Calculated properties

formula  system  theory  remark  result
freestanding HfO2 membrane with (010) faces and 6 cation layers, derived from the monoclinic P21/c polymorph  NH3 coverage of 1 per 26 Å² on each side  one-shot HSE06 on r2SCAN+rVV10 orbitals and geometries  not checked against measurements; sensitive to the arrangement of H  change in ionization potential relative to the bare film (from the bulk VBM, averaged over both surfaces) -1.61 eV
intermediate of the gas-phase ligand exchange MoCl4 + Al(N(CH3)2)3 → Mo(N(CH3)2)Cl3 + Al(N(CH3)2)2Cl  triplet, both the breaking and the forming bonds present  ωB97X-D3(BJ)  -  S − S(separated reactants) at 298 K and 1 bar -200.8 J/(mol K); internuclear distance R(Mo–N) of the additional bond between the two reactant fragments 2.29 Å; MBO(Mo–N) for the additional bond between reactants 1 and 2 0.48; net charge of the first reactant fragment from Hirshfeld population analysis -0.16 e; net unpaired spin population on the atoms from the first reactant 1.94
bixbyite diindium trioxide  sodium replacing indium (NaIn), charge -1, spin 1/2, on the In site with 6 O at a mean 2.18 Å, about C1 symmetry, nucleus: In with 6 O at 2.15 to 2.22 Å, 4.54 Å from the atom with the most spin  DD-PBE0 on HSE06 geometries  this charge is never the stable one  e²Qq/h of ¹¹⁵In 152 MHz; atomic spin population (Voronoi partitioning) 0.000 electrons
N_O in amorphous In-Ga-Zn-O (In:Ga:Zn = 10:1:1)  on O site, pre-defect bond distances to Ga/Zn/In = 1.83/1.94/2.13 Å  r²SCAN  a learned potential made the glass; not checked against measurements, and a related check on crystals missed; the RPA puts such levels lower in energy; one site in one model; may include the glass's own relaxation  transition level ε(+/-) measured down from the CBM -0.05 eV